rev-vdW-DF2 gives Sn2Hf2Te5S3 (P1, triclinic) (remark: doubtful: it includes the strain energy of another functional's geometry) an E_mix (ref. HfSnS4 and HfSnTe4, both C2/m) of -19.5 meV per atom.